Calculated properties

D022 VAl3 in I4/mmm, Hf_Al (site 2 of 2), sublattice concentration 1/27 by r²SCAN+SOC → substitution energy 1.5 eV